Sr3MgBr8 (C222)
functional: r2SCAN+rVV10
V/N: 37.1 Å³ per atom

Ca2IrAl (#160)
functional: r2SCAN+rVV10
V/N: 28.4 Å³ per atom

ZrMnIr (Imma)
functional: r²SCAN
elastic stiffness constant C11: 265 GPa
elastic stiffness constant C12: 99.1 GPa
elastic stiffness constant C13: 153 GPa
elastic stiffness constant C22: 366 GPa
elastic stiffness constant C23: 97.5 GPa
elastic stiffness constant C33: 299 GPa

NaCl-type lutetium monoselenide
functional: r²SCAN
volume-normalised absorption cross-section of a small spherical particle in water over 400–700 nm: 56 μm²/μm³
volume-normalised absorption cross-section of a small spherical particle in water over 700–1350 nm: 3.6 μm²/μm³

Y2Rh5AgGe2 (#127)
functional: r²SCAN
⟨q_Bader⟩(Y): 1.75 e
⟨q_Bader⟩(Rh): -0.69 e
⟨q_Bader⟩(Ag): -0.16 e
⟨q_Bader⟩(Ge): 0.05 e

GdCr2Al20 (Fd-3m)
functional: r²SCAN
Gd 5d orbital occupancy per atom: 2.6
occupied Gd 5d band center relative to the Fermi level: -3.02 eV
Gd 4f orbital occupancy per atom: 7.1
occupied Gd 4f band center relative to the Fermi level: -5.21 eV
Cr 3d orbital occupancy per atom: 5.6
occupied Cr 3d band center relative to the Fermi level: -2.24 eV

ScPdIn2 (Cmcm)
functional: r²SCAN
modulus of elasticity in shear: 36.2 GPa
elastic modulus: 96.5 GPa
lateral contraction ratio ν: 0.33
theoretical density: 7.70 g cm⁻³
B: 97.3 GPa
universal anisotropy index A^U: 1.6

Nb3Sb(PO4)6 (#146)
functional: HSE06
calculated direct band gap: 2.78 eV
bandgap calculated with spin–orbit coupling (SOC): 2.76 eV
calculated SOC-corrected minimum direct gap: 2.76 eV

PdCu2Au (Fm-3m)
functional: r²SCAN
unscreened intraband plasma energy: 6.65 eV
Q_LSP (−ε′/ε″) at 633 nm: 0.67
solar absorptance at zero transmittance: 30 %
light transmittance τ_v of a 10 nm layer: 32 %
interband ε_2 averaged over 800–2500 nm: 26

LiAg3Pt2O6 (#12)
functional: r²SCAN
effective mass of electrons along the crystallographic b axis: 0.42 m0
m_e* at 10° from [10−1]: 0.48 m0
m_e* at 2° from [101]: 0.83 m0

PdCu4Zn (#12)
functional: r²SCAN
DOS(E_F): 0.25 per eV per atom

TiCrGe (#189)
functional: r²SCAN
main component V_zz of the EFG tensor at Ti: -1.95 ×10²¹ V/m²
EFG asymmetry parameter η at the Ti site: 0.75
Ti quadrupolar coupling magnitude: 11.6 MHz
max. NQR freq. (Ti): 2.35 MHz
main component V_zz of the EFG tensor at Cr: 1.11 ×10²¹ V/m²
EFG asymmetry parameter η at the Cr site: 0.49

LiAgNpBr6 (#163)
functional: r2SCAN+rVV10
formation energy per atom: -1.39 eV per atom

Ca5CdPb3 (#193)
functional: r²SCAN
theoretical density: 5.71 g cm⁻³

YNi2IrB (P4/mmm)
functional: r²SCAN
Ni–B nearest-neighbor distance: 2.03 Å
Ir–B nearest-neighbor distance: 2.06 Å
Y–Ir nearest-neighbor distance: 2.87 Å

Ca6Co2Sn7 (#12)
functional: r²SCAN
net magnetic moment μ: 0.00 μB per atom

TiBi4 (P4/mcc)
functional: r2SCAN+rVV10
DOS(E_F): 0.68 per eV per atom

Ho2Ni2Pb (#65)
functional: r²SCAN
remark: 4f levels left out
bandgap calculated with spin–orbit coupling (SOC): 0.00 eV

LaYSc (#129)
functional: r²SCAN
DOS(E_F): 1.35 per eV per atom

ZnGaAl14 (#38)
functional: r²SCAN
Al 3p orbital occupancy per atom: 2.1
occupied Al 3p band center relative to the Fermi level: -4.59 eV

ordered Zr0.5Ti0.5 (#51)
functional: r²SCAN
ε_2^inter(3 eV): 15
ε_2^inter(5 eV): 8.0

La3NiIn (C2/m)
functional: r²SCAN
hyperbolic bandwidth: 0.00 eV
interband ε_2 averaged over 800–2500 nm: 41

C16H6F4N4 (#14)
functional: r2SCAN+rVV10
E above hull: 458 meV/atom
cohesive energy: 5.40 eV per atom
theoretical density: 1.75 g cm⁻³

Sc4Pd2AuGa (#166)
functional: r²SCAN
N_3d(E_F) of Sc in states/(eV·Sc atom): 0.75
N_4d(E_F) of Pd in states/(eV·Pd atom): 0.21
N_5d(E_F) of Au in states/(eV·Au atom): 0.075
N_4s(E_F) of Ga in states/(eV·Ga atom): 0.034
N_4p(E_F) of Ga in states/(eV·Ga atom): 0.33

LaY3S6 (#11)
functional: r²SCAN
r2SCAN gap without SOC: 1.42 eV

K3La3CeSe8 (R-3m)
functional: HSE06
calculated VBM–CBM gap: 2.17 eV

Cs8Ga11Cl (#167)
functional: r²SCAN
density of states effective mass for electrons: 2.9 m0
effective DOS N_c (T = 300 K): 1.2e+20 per cm³
energy separation to the next conduction band: 0.12 eV
m_h: 3.3 m0
density-of-states mass m_d* for holes: 4.4 m0
hole effective density of states (Nv) at 300 K: 2.3e+20 per cm³

LaNiIr2Al4 (R-3m)
functional: r²SCAN
ε_2^inter(3 eV): 9.1
ε_2^inter(5 eV): 5.6

C10H8N2Se (#2)
functional: r2SCAN+rVV10
modulus of elasticity in shear: 6.6 GPa
elastic modulus: 16.9 GPa
lateral contraction ratio ν: 0.27
theoretical density: 1.81 g cm⁻³
B: 11.9 GPa
universal anisotropy index A^U: 2.4

SrPdO3 (P63mc)
functional: HSE06
calculated VBM–CBM gap: 3.28 eV

CsNa3TiO4 (#2)
functional: r²SCAN
average electron effective mass: 0.66 m0

Pt6Cu2Al (#136)
functional: r²SCAN
Re ε_r at 633 nm wavelength: -14
imaginary part of the dielectric function at 633 nm: 23